Crystal	Space group	Theory	Result
(11-21) hexagonal ThMn2Co3 surface	P6/mmm, #191	r²SCAN	work function 3.80 eV
orthorhombic Ti7Ge3O20	Cmmm, #65	r²SCAN	density 4.78 g/cm³; energy above competing phases 33 meV/atom; cohesive energy 6.20 eV/atom